DFT results

ωB97M-V/SMD//B3LYP-D4 with no outer waters gives [Hf(C2O4)2(OH)2(H2O)]2− in water (pentagonal bipyramidal, singlet, ligand bound by 4 carboxyl O; ligand, in any protonation state: oxalate) a lowest Wiberg bond index (WBI) among the Hf–carboxyl O bonds of 0.41, a highest WBI among the bonds from Hf to the ligand's carboxyl O atoms of 0.47, a WBI of the Hf–O(hydroxide) bond of 0.77 and a WBI for the Hf–O_water bond of 0.32.